{"compound": "Sr2TiO4 in the Ruddlesden-Popper structure with potassium on strontium sites and tantalum on titanium sites (2 K and 2 Ta in 4 formula units)", "system": "lowest arrangement found, stress-free, space group P4mm, the ideal Ruddlesden-Popper cell's axes a ≤ b, single domain at 0 K and fixed strain", "method": "DFT-LDA", "remark": "the same calculation in r2SCAN+rVV10 missed its lab check; a very soft mode makes the permittivity uncertain along one axis; functionals disagree on whether it's polar; the cell is polar, so this may be a frozen ferroelectric's response; its symmetry isn't settled", "minimum eigenvalue of the total (electronic + ionic) dielectric tensor": 13.7, "second-largest eigenvalue of the total (electronic + ionic) dielectric tensor": 314, "max. principal static k-value": 314}
{"compound": "perovskite SrTiO3 with 1 La for Sr and 1 Al for Ti in 4 formula units", "system": "lowest arrangement found, (001) film clamped to the lattice of SrMoO3, space group P1, pseudocubic axes a ≤ b, single domain at 0 K and fixed strain", "method": "r2SCAN+rVV10 with PBEsol's Born charges and ε∞", "remark": "this method missed its lab check; for one orientation of the dopants; the cell is polar, so this may be a frozen ferroelectric's response; omits the quantum motion that keeps real SrTiO3 non-polar", "minimum eigenvalue of the total (electronic + ionic) dielectric tensor": 47.1, "second-largest eigenvalue of the total (electronic + ionic) dielectric tensor": 110, "max. principal static k-value": 117}
{"compound": "rutile TiO2 with 2 Ti replaced by Lu and 1 oxygen vacancy in a supercell of 8 formula units", "system": "most stable configuration found, fully relaxed cell, orthorhombic Imm2, parent rutile axes with a ≤ b, monodomain, constant strain, T = 0 K", "method": "DFT (PBEsol)", "remark": "the same calculation in r2SCAN+rVV10 missed its lab check; undoped rutile TiO2 comes out much too soft", "minimum eigenvalue of the total (electronic + ionic) dielectric tensor": 14.7, "second-largest eigenvalue of the total (electronic + ionic) dielectric tensor": 39.7, "max. principal static k-value": 49.4}
{"compound": "perovskite SrTiO3 with 3 Ba for Sr in 4 formula units", "system": "lowest arrangement found, (001) film clamped to the lattice of SrMoO3, space group Pm, pseudocubic axes a ≤ b, single domain at 0 K and fixed strain", "method": "r2SCAN+rVV10 with PBEsol's Born charges and ε∞", "remark": "this method missed its lab check; functionals disagree over twofold along one direction; for one orientation of the dopants; the cell is polar, so this may be a frozen ferroelectric's response; omits the quantum motion that keeps real SrTiO3 non-polar", "minimum eigenvalue of the total (electronic + ionic) dielectric tensor": 37.5, "second-largest eigenvalue of the total (electronic + ionic) dielectric tensor": 88.6, "max. principal static k-value": 125}
{"compound": "rutile-type TiO2 with 1 Ce substituted for Ti per 8 formula units", "system": "stress-free, space group Cm, the ideal rutile cell's axes a ≤ b, single domain at 0 K and fixed strain", "method": "DFT (PBEsol)", "remark": "the same calculation in r2SCAN+rVV10 missed its lab check; functionals disagree on how polar it is; the cell is polar, so this may be a frozen ferroelectric's response; undoped rutile TiO2 comes out much too soft", "minimum eigenvalue of the total (electronic + ionic) dielectric tensor": 37.4, "second-largest eigenvalue of the total (electronic + ionic) dielectric tensor": 81.4, "max. principal static k-value": 150}
{"compound": "rutile TiO2 with 2 Ti replaced by Al and 1 oxygen vacancy in a supercell of 16 formula units", "system": "most stable configuration found, (101)-oriented film, -2% in-plane biaxial strain, P1 symmetry, axes of the ideal rutile cell, monodomain at 0 K and fixed strain", "method": "DFT-LDA", "remark": "the same calculation in r2SCAN+rVV10 missed its lab check; the rutile cell can't hold a distortion that may lower it; functionals disagree over twofold along one direction; for one orientation of the dopants; the cell is polar, so this may be a frozen ferroelectric's response; undoped rutile TiO2 comes out much too soft", "minimum eigenvalue of the total (electronic + ionic) dielectric tensor": 55.9, "second-largest eigenvalue of the total (electronic + ionic) dielectric tensor": 72.6, "max. principal static k-value": 232}
{"compound": "a (100) superlattice of rutile TiO2 and GeO2", "system": "1 and 3 cation planes in turn, stress-free, space group P2/m, the ideal rutile cell's axes, single domain at 0 K and fixed strain", "method": "r2SCAN+rVV10 with PBEsol's Born charges and ε∞", "remark": "this method missed its lab check; undoped rutile TiO2 comes out much too soft", "minimum eigenvalue of the total (electronic + ionic) dielectric tensor": 17.6, "second-largest eigenvalue of the total (electronic + ionic) dielectric tensor": 21.3, "max. principal static k-value": 52.1}
{"compound": "rutile-structured TiO2 with Y-for-Ti and Cl-for-O substitutions (2 and 2, respectively, per 8-f.u. supercell)", "system": "lowest arrangement found, stress-free, space group Imma, the ideal rutile cell's axes a ≤ b, single domain at 0 K and fixed strain", "method": "DFT (PBEsol)", "remark": "the same calculation in r2SCAN+rVV10 missed its lab check; undoped rutile TiO2 comes out much too soft", "minimum eigenvalue of the total (electronic + ionic) dielectric tensor": 33.4, "second-largest eigenvalue of the total (electronic + ionic) dielectric tensor": 41.9, "max. principal static k-value": 119}
{"compound": "rutile TiO2 with 2 Bi for Ti and 1 O vacancy in 8 formula units", "system": "lowest arrangement found, stress-free, space group Cm, the ideal rutile cell's axes a ≤ b, single domain at 0 K and fixed strain", "method": "r2SCAN+rVV10 with PBEsol's Born charges and ε∞", "remark": "this method missed its lab check; the cell is polar, so this may be a frozen ferroelectric's response; undoped rutile TiO2 comes out much too soft", "minimum eigenvalue of the total (electronic + ionic) dielectric tensor": 20.6, "second-largest eigenvalue of the total (electronic + ionic) dielectric tensor": 40.0, "max. principal static k-value": 43.5}
{"compound": "(110) SrTiO3/BaTiO3 perovskite SL", "system": "3 and 1 cation planes in turn, stress-free, space group Pm, pseudocubic axes a ≤ b, single domain at 0 K and fixed strain", "method": "r2SCAN+rVV10 with PBEsol's Born charges and ε∞", "remark": "this method missed its lab check; functionals disagree over twofold along one direction; functionals disagree on how polar it is; the cell is polar, so this may be a frozen ferroelectric's response; omits the quantum motion that keeps real SrTiO3 non-polar", "minimum eigenvalue of the total (electronic + ionic) dielectric tensor": 101, "second-largest eigenvalue of the total (electronic + ionic) dielectric tensor": 183, "max. principal static k-value": 445}
{"compound": "rutile-type TiO2 with 1 Zr substituted for Ti per 16 formula units", "system": "stress-free, space group Fmmm, the ideal rutile cell's axes a ≤ b, single domain at 0 K and fixed strain", "method": "r2SCAN+rVV10 with PBEsol's Born charges and ε∞", "remark": "this method missed its lab check; a very soft mode makes the permittivity uncertain along one axis; functionals disagree over twofold along one direction; functionals disagree on whether it's polar; its symmetry isn't settled; undoped rutile TiO2 comes out much too soft", "minimum eigenvalue of the total (electronic + ionic) dielectric tensor": 580, "second-largest eigenvalue of the total (electronic + ionic) dielectric tensor": 2580, "max. principal static k-value": 2940}
{"compound": "perovskite CaSnO3", "system": "stress-free, space group Pnma, pseudocubic axes a ≤ b ≤ c, single domain at 0 K and fixed strain", "method": "DFT-LDA", "minimum eigenvalue of the total (electronic + ionic) dielectric tensor": 14.0, "second-largest eigenvalue of the total (electronic + ionic) dielectric tensor": 14.7, "max. principal static k-value": 23.5}
{"compound": "anatase TiO2 with 1 Sn for Ti in 8 formula units", "system": "(101) film at -2% biaxial strain, space group Cm, the ideal anatase cell's axes, single domain at 0 K and fixed strain", "method": "DFT (PBEsol)", "remark": "the same calculation in r2SCAN+rVV10 missed its lab check", "minimum eigenvalue of the total (electronic + ionic) dielectric tensor": 22.0, "second-largest eigenvalue of the total (electronic + ionic) dielectric tensor": 39.8, "max. principal static k-value": 68.0}
{"compound": "RP-phase Sr5Ti4O13", "system": "(001) film clamped to the lattice of SrMoO3, space group Cmc21, the ideal Ruddlesden-Popper cell's axes a ≤ b, single domain at 0 K and fixed strain", "method": "DFT (PBEsol)", "remark": "the same calculation in r2SCAN+rVV10 missed its lab check; the cell is polar, so this may be a frozen ferroelectric's response", "minimum eigenvalue of the total (electronic + ionic) dielectric tensor": 38.3, "second-largest eigenvalue of the total (electronic + ionic) dielectric tensor": 70.5, "max. principal static k-value": 115}
{"compound": "rutile-structured TiO2 with Sb-for-Ti and N-for-O substitutions (2 and 2, respectively, per 8-f.u. supercell)", "system": "most stable configuration found, fully relaxed cell, orthorhombic Imm2, parent rutile axes with a ≤ b, monodomain, constant strain, T = 0 K", "method": "DFT-LDA", "remark": "the same calculation in r2SCAN+rVV10 missed its lab check; functionals disagree on whether it's polar; the cell is polar, so this may be a frozen ferroelectric's response; undoped rutile TiO2 comes out much too soft", "minimum eigenvalue of the total (electronic + ionic) dielectric tensor": 58.1, "second-largest eigenvalue of the total (electronic + ionic) dielectric tensor": 85.8, "max. principal static k-value": 313}
{"compound": "periodic (001) heterostructure of rutile-structured TiO2 and ZrO2", "system": "7 and 1 cation planes in turn, stress-free, space group Pmna, the ideal rutile cell's axes a ≤ b, single domain at 0 K and fixed strain", "method": "DFT-LDA", "remark": "the same calculation in r2SCAN+rVV10 missed its lab check; one mode may be slightly unstable; undoped rutile TiO2 comes out much too soft", "minimum eigenvalue of the total (electronic + ionic) dielectric tensor": 139, "second-largest eigenvalue of the total (electronic + ionic) dielectric tensor": 153, "max. principal static k-value": 235}
{"compound": "Be-doped rock-salt MgO (1 Be replacing Mg in 16 formula units)", "system": "(111) film biaxially strained by 0%, R3m structure, pseudo-cubic cell with a ≤ b ≤ c, single domain, clamped at constant strain, 0 K", "method": "DFT-LDA", "remark": "the same calculation in r2SCAN+rVV10 missed its lab check; r2SCAN+rVV10 misses the rise in permittivity seen in real (Be,Mg)O films", "minimum eigenvalue of the total (electronic + ionic) dielectric tensor": 9.68, "second-largest eigenvalue of the total (electronic + ionic) dielectric tensor": 9.69, "max. principal static k-value": 10.5}
{"compound": "rutile TiO2 with 1 Ti replaced by Ca and 1 oxygen vacancy in a supercell of 16 formula units", "system": "lowest arrangement found, stress-free, space group Fmm2, the ideal rutile cell's axes a ≤ b, single domain at 0 K and fixed strain", "method": "r2SCAN+rVV10 with PBEsol's Born charges and ε∞", "remark": "this method missed its lab check; the rutile cell can't hold a distortion that may lower it; undoped rutile TiO2 comes out much too soft", "minimum eigenvalue of the total (electronic + ionic) dielectric tensor": 31.9, "second-largest eigenvalue of the total (electronic + ionic) dielectric tensor": 162, "max. principal static k-value": 190}
{"compound": "rutile TiO2 with 1 Al_Ti and 1 H_i per 8-f.u. cell", "system": "single-domain (101) thin film coherent with IrO2, at 0 K and constant strain, energetically preferred among sampled configurations, P1 structure, axes of the rutile parent cell", "method": "r2SCAN+rVV10 with PBEsol's Born charges and ε∞", "remark": "this method missed its lab check; for one orientation of the dopants; the cell is polar, so this may be a frozen ferroelectric's response; undoped rutile TiO2 comes out much too soft", "minimum eigenvalue of the total (electronic + ionic) dielectric tensor": 69.4, "second-largest eigenvalue of the total (electronic + ionic) dielectric tensor": 119, "max. principal static k-value": 146}
{"compound": "rutile-type TiO2 with 1 Y and 1 V substituted on the Ti sublattice per 8-formula-unit cell", "system": "lowest-energy configuration found, relaxed at zero stress, space group Cm, ideal rutile axes a ≤ b, single domain, clamped, 0 K", "method": "DFT (PBEsol)", "remark": "the same calculation in r2SCAN+rVV10 missed its lab check; functionals give different forms of the rutile cell; the cell is polar, so this may be a frozen ferroelectric's response; undoped rutile TiO2 comes out much too soft", "minimum eigenvalue of the total (electronic + ionic) dielectric tensor": 21.6, "second-largest eigenvalue of the total (electronic + ionic) dielectric tensor": 81.3, "max. principal static k-value": 88.9}
{"compound": "8-formula-unit CaTiO3 perovskite supercell with 2 La substituted for Ca and 2 Al for Ti", "system": "one SQS supercell relaxed to zero stress, P1 symmetry, apc ≤ bpc ≤ cpc, monodomain, fixed-strain response at T = 0 K", "method": "DFT (PBEsol)", "remark": "the same calculation in r2SCAN+rVV10 missed its lab check; the perovskite cell's tilts and polarity may come from its cation order; the cell is polar, so this may be a frozen ferroelectric's response; r2SCAN+rVV10 overestimates undoped CaTiO3's permittivity", "minimum eigenvalue of the total (electronic + ionic) dielectric tensor": 80.1, "second-largest eigenvalue of the total (electronic + ionic) dielectric tensor": 94.0, "max. principal static k-value": 108}
{"compound": "rock-salt MgO with 8 Be for Mg in 16 formula units", "system": "one quasi-random cell, stress-free, space group P1, pseudocubic axes a ≤ b ≤ c, single domain at 0 K and fixed strain", "method": "r2SCAN+rVV10 with PBEsol's Born charges and ε∞", "remark": "this method missed its lab check; the rock-salt cell is probably only metastable; r2SCAN+rVV10 misses the rise in permittivity seen in real (Be,Mg)O films", "minimum eigenvalue of the total (electronic + ionic) dielectric tensor": 9.01, "second-largest eigenvalue of the total (electronic + ionic) dielectric tensor": 9.85, "max. principal static k-value": 24.8}
{"compound": "periodic (100) heterostructure of rutile-structured TiO2 and HfO2", "system": "5 and 1 cation planes in turn, stress-free, space group P2, the ideal rutile cell's axes, single domain at 0 K and fixed strain", "method": "r2SCAN+rVV10 with PBEsol's Born charges and ε∞", "remark": "this method missed its lab check; the rutile cell can't hold a distortion that may lower it; functionals disagree on whether it's polar; the cell is polar, so this may be a frozen ferroelectric's response; undoped rutile TiO2 comes out much too soft", "minimum eigenvalue of the total (electronic + ionic) dielectric tensor": 101, "second-largest eigenvalue of the total (electronic + ionic) dielectric tensor": 143, "max. principal static k-value": 465}
{"compound": "rutile TiO2", "system": "epitaxial (111) film retaining 25% of the pseudomorphic strain on IrO2, space group C2/m, indexed on the ideal rutile cell with a ≤ b, monodomain, fixed strain, T = 0 K", "method": "DFT-LDA", "remark": "the same calculation in r2SCAN+rVV10 missed its lab check; undoped rutile TiO2 comes out much too soft", "minimum eigenvalue of the total (electronic + ionic) dielectric tensor": 141, "second-largest eigenvalue of the total (electronic + ionic) dielectric tensor": 289, "max. principal static k-value": 414}